Formula & Symmetry & Theory & Static dielectric constant ε$_{0}$ \\
\hline
CdBeSSe & R3m, #160 & DFT (PBEsol) & 9 \\